{"compound": "CoNi2", "space_group": "Cmcm", "method": "DFT (r2SCAN)", "net magnetization [Bohr magnetons per atom]": 1.10}
{"compound": "InSnF6", "space_group": "R-3", "method": "DFT (r2SCAN)", "net magnetization [Bohr magnetons per atom]": 0.00}
{"compound": "NaCaGaNF", "space_group": "P4/nmm", "method": "DFT (r2SCAN)", "net magnetization [Bohr magnetons per atom]": 0.00}
{"compound": "Li2Ru12Rh3Pd3", "space_group": "P-6m2", "method": "DFT (r2SCAN)", "net magnetization [Bohr magnetons per atom]": 0.00}
{"compound": "NbTcB2", "space_group": "Amm2", "method": "DFT (r2SCAN)", "net magnetization [Bohr magnetons per atom]": 0.00}
{"compound": "SO2", "space_group": "Aea2", "method": "HSE06+D3", "net magnetization [Bohr magnetons per atom]": 0.00}
{"compound": "Na2CaTa2Nb2O8", "space_group": "P2/m", "method": "DFT (r2SCAN)", "net magnetization [Bohr magnetons per atom]": 0.00}
{"compound": "HgZnSe2", "space_group": "P3221", "method": "HSE06+D3", "net magnetization [Bohr magnetons per atom]": 0.00}